Simulation summary

Compound & Space group & System & Theory & Remark & Density of states within about 0.2 eV of the Fermi level [states/eV per atom] \\
\hline
Ta2NbW3Mo6 & Immm & (001) surface, 13.4 Å film & DFT-HSE06 & doubtful & 0.459 \\
MnAu$_{3}$(1 0 0) slab & #139 & film 8.0 angstroms in thickness & DFT (LDA) & doubtful & 0.561 \\